compound  method  remark  Ea from the adsorbed reactant [eV]  apparent activation barrier, referenced to the gas-phase reactant [eV]
the reaction AlF* → Al* + F* on Mo(111)  rev-vdW-DF2  this method missed its lab check  0.38  -2.70